{"formula": "Zn2SnSe4", "sg": "I-4", "xc": "PBEsol", "Debye temperature derived from elastic moduli [K]": 230.5}
{"formula": "ordered Hf0.75Ti0.25C", "sg": "Cmmm", "xc": "HSE06", "Debye temperature derived from elastic moduli [K]": 612.6}
{"formula": "Ba2LiAuO4", "sg": "P4/mmm", "xc": "CAM-B3LYP", "Debye temperature derived from elastic moduli [K]": 249.5}
{"formula": "LiInP", "sg": "P-3m1", "xc": "PBEsol", "Debye temperature derived from elastic moduli [K]": 342.2}
{"formula": "Sr3PbTe4", "sg": "P4/mmm", "xc": "PBEsol", "Debye temperature derived from elastic moduli [K]": 195.9}
{"formula": "ordered In0.25Ga0.75P0.5Sb0.5", "sg": "Amm2", "xc": "SevenNet-0 (machine-learned potential)", "Debye temperature derived from elastic moduli [K]": 206.6}
{"formula": "Sb3O4I", "sg": "P4/mmm", "xc": "PBEsol", "Debye temperature derived from elastic moduli [K]": 314.3}
{"formula": "ZrPSe", "sg": "Immm", "xc": "PBEsol", "Debye temperature derived from elastic moduli [K]": 446.4}
{"formula": "LiLa2NbO6", "sg": "P2_1/c", "xc": "PBEsol", "Debye temperature derived from elastic moduli [K]": 423.8}
{"formula": "RaSrF2", "sg": "R-3m", "xc": "PBEsol", "Debye temperature derived from elastic moduli [K]": 186.6}
{"formula": "Ti2BTe", "sg": "R-3m", "xc": "PBEsol", "Debye temperature derived from elastic moduli [K]": 471.8}
{"formula": "Cu2IrMg", "sg": "P4/mmm", "xc": "PBEsol", "Debye temperature derived from elastic moduli [K]": 346.3}
{"formula": "Pd2CuIn", "sg": "P4/mmm", "xc": "PBEsol", "Debye temperature derived from elastic moduli [K]": 329.8}
{"formula": "Cd2Pb2BiAs3", "sg": "C2", "xc": "PBEsol", "Debye temperature derived from elastic moduli [K]": 152.5}
{"formula": "ordered PtSi0.25Ge0.75", "sg": "Cm", "xc": "PBEsol", "Debye temperature derived from elastic moduli [K]": 226.5}
{"formula": "MgAuZn2", "sg": "P4/mmm", "xc": "PBEsol", "Debye temperature derived from elastic moduli [K]": 227.5}
{"formula": "GaN", "sg": "P4_2/mnm", "xc": "r2SCAN", "Debye temperature derived from elastic moduli [K]": 568.4, "experiment": "GaN (wurtzite, P63mc): Debye temperature = 600 K"}
{"formula": "ordered Ti2Ni2InSb0.5As0.5", "sg": "I-4", "xc": "PBEsol", "Debye temperature derived from elastic moduli [K]": 415.6}
{"formula": "Cd2AlPO2", "sg": "Cmc2_1", "xc": "MACE-MPA-0 (machine-learned potential)", "Debye temperature derived from elastic moduli [K]": 266.8}
{"formula": "WCo2Ni", "sg": "P4/mmm", "xc": "PBEsol", "Debye temperature derived from elastic moduli [K]": 496.7}
{"formula": "Na2LiTlI4", "sg": "Cmmm", "xc": "PET-MAD-S 1.6+D3(BJ) (machine-learned potential)", "Debye temperature derived from elastic moduli [K]": 144.2}
{"formula": "ordered Zr0.5Hf0.5Ru", "sg": "P4/mmm", "xc": "PBEsol", "Debye temperature derived from elastic moduli [K]": 371.2}
{"formula": "BiSbV2O8", "sg": "P2", "xc": "PBEsol", "Debye temperature derived from elastic moduli [K]": 244.9}
{"formula": "YWO4", "sg": "Cmmm", "xc": "HSE06", "Debye temperature derived from elastic moduli [K]": 475.1}
{"formula": "Ag3NbSeTe3", "sg": "R3m", "xc": "PBEsol", "Debye temperature derived from elastic moduli [K]": 152.6}
{"formula": "Zn3Se2Te", "sg": "P3m1", "xc": "optPBE-vdW", "Debye temperature derived from elastic moduli [K]": 239.7}
{"formula": "CaHfSb2", "sg": "R3m", "xc": "PBEsol", "Debye temperature derived from elastic moduli [K]": 217.0}
{"formula": "Ba2CaNbO6", "sg": "C2/m", "xc": "PBEsol", "Debye temperature derived from elastic moduli [K]": 363.4}
{"formula": "CsTlK2I4", "sg": "P2/m", "xc": "HISS", "Debye temperature derived from elastic moduli [K]": 108.3}
{"formula": "Sr2SeF2", "sg": "I4/mmm", "xc": "PBEsol", "Debye temperature derived from elastic moduli [K]": 277.5}
{"formula": "Fe2AlSi", "sg": "P4/mmm", "xc": "LDA", "Debye temperature derived from elastic moduli [K]": 703.8}
{"formula": "RhAsTe", "sg": "Pmn21", "xc": "r2SCAN", "Debye temperature derived from elastic moduli [K]": 357.1}